Computed values

1. W2MoO9 (Cmmm): DFT (r2SCAN) (remark: doubtful: it includes the strain energy of another functional's geometry) ΔHf -2.14 eV/atom
2. lanthanum dihydride (LaH₂) (P4₂/mnm): PBE+D4 ΔHf -0.49 eV/atom; vs expt.: LaH2 (phase not stated): formation enthalpy -208 kJ/mol (from hydrogen-saturated metal and H2 gas, van't Hoff plot)